Sc₉InAl₂ (P4/mmm) by r2SCAN => nearest neighbours (Sc–Al) 3.13 Å, nearest neighbours (Sc–Sc) 3.13 Å, nearest neighbours (Sc–In) 3.16 Å
CaNbRh (P4/nmm) by r2SCAN+rVV10 => interband ε2 (0.5 eV) 52, interband ε2 (0.75 eV) 60, interband ε2 (1 eV) 29, interband ε2 (1.25 eV) 28, interband ε2 (1.5 eV) 26, interband ε2 (2 eV) 28